DFT results

MACE-MPA-0 (machine-learned potential) predicts that AuAgMg2 (No. 225) has an atomic volume of 18.1 Å^3/atom.
PBE+U gives AgCdCoF6 (No. 163) a unit cell dimension a of 5.603 Å and a cell length c of 9.435 Å.
PET-OMat-S (machine-learned potential) predicts that Nb2Ti2CN3 (No. 65) (-1.5% uniaxial strain along [001]) has an atomic volume of 10.5 Å^3/atom.
PET-OMat-S (machine-learned potential) predicts that Co2Ni2GeSi3 (No. 6) (+2.4% biaxial strain in the (001) plane, other dimensions held) has a total energy per atom referenced to zero strain of 16.42 meV atom⁻¹ and an avg. in-plane stress (+ = tension) of 8.415 GPa.